First-principles data

Compound	Case	Theory	Remark	Result
In-Zn-O in the amorphous phase (In:Zn at. ratio 2:1)	In atom (bonded to 5 O; to 6 O without the defect; 2.44 Å from the defect) at an O vacancy holding one H (charge +1; as H on metal; the missing O was bonded to 4 In; nearest metals In at 1.9 Å, In at 2.1 Å, In at 2.4 Å, In at 2.6 Å and In at 3.3 Å)	HSE06 on r2SCAN geometries	such values missed their lab check, which had only other elements; a learned potential made the glass	quadrupole coupling C_Q of ¹¹⁵In 271 MHz
amorphous In-Zn oxide (In:Zn = 5:1)	In atom (bonded to 5 O at 2.06 to 2.21 Å) (the lower in coupling of 2 such), defect-free, quenched sample 5	HSE06 on r2SCAN geometries	such values missed their lab check, which had only other elements; a learned potential made the glass	quadrupole coupling C_Q of ¹¹⁵In 221 MHz
In-Ga-O in the amorphous phase (In:Ga at. ratio 3:1)	In atom (with a share of the trapped electrons; neighbours O at 2.18, 2.23, 2.25, 2.26 and 2.34 Å; nearest metal In at 2.78 Å; 1.97 Å from the defect) at an O vacancy with one H 2.3 Å away (charge -1; as H on metal; the missing O was bonded to 3 In; the metals nearest to the vacant site are In at 1.3 Å, In at 2.0 Å, In at 2.5 Å, In at 3.7 Å and In at 3.8 Å)	r²SCAN	such values missed their lab check, which had only other elements; a learned potential made the glass; the structure isn't a minimum in HSE06; it may ionize in a larger cell; metals trap two of the electrons, and in HSE06 such forms are almost never as stable as charge +1	quadrupole coupling C_Q of ¹¹⁵In -179 MHz; field-gradient asymmetry η 0.80
a-InGaZnO (In:Ga:Zn = 5:1:6)	In atom (bonded to 5 O at 2.09 to 2.18 Å), defect-free, melt-quenched sample 5	r²SCAN	such values missed their lab check, which had only other elements; a learned potential made the glass	quadrupole coupling C_Q of ¹¹⁵In 183 MHz; field-gradient asymmetry η 0.38